chalcopyrite CuInS2 [I-42d], (110) surface, 7.8 Å film by SCAN -> EA 4.30 eV [expt.: CuInS2 (chalcopyrite, I-42d): electron affinity 4.04 eV]
wurtzite GaAs [P63mc], (11-20) surface, 4.1 Å film by RPBE -> EA 3.37 eV [expt.: GaAs (cubic, F-43m): electron affinity 4.07 eV]
ZrO2 [P42/nmc], (100) surface, 3.6 Å film by PBEsol -> EA 2.67 eV [expt.: ZrO2 (phase not stated): electron affinity 2.4 eV]
Pb6S5Se [C2/m, #12], (100) facet, 19.2 Å thick film by PBE -> EA 4.01 eV
rhodium(III) oxide [R-3c, #167], (0001) facet, 9.3 Å thick film by PBEsol -> EA 4.63 eV
ordered Si0.5Ge0.5 [Pnma, #62], (100) facet, H-terminated 16.3 Å slab by HSE06 -> EA 3.54 eV
Si4H, free-standing 2D crystal, H → F in the outermost H layer by PBEsol -> EA 5.76 eV
CuLiO2 [C2/m, #12], (100) facet, 12.5 Å thick film by PBEsol -> EA 5.83 eV